compound, space group, case, method, work function [eV]
As2 Ni5 O12, C2/m, (1 3 0) face, DFT (r2SCAN), 5.96
alpha-dicobalt silicide, -, (1 0 0) face, DFT (r2SCAN), 4.43
Nb3Ir, Pm-3n, (321) surface, DFT (r2SCAN), 3.86
C2 Ti1 V2, R-3m, (01-15) face, DFT (r2SCAN), 4.43
H8 La1 Mg3, Pm-3m, (2 2 1) face, DFT (r2SCAN), 2.78
Os4 Ta1 Ti5, R-3m, (10-10) face, DFT (r2SCAN), 3.86
Ga1 O1 Zr3, Cmcm, (0 1 0) face, DFT (r2SCAN), 3.51
Co8 Fe1, I4/mmm, (6 3 1) face, DFT (r2SCAN), 4.40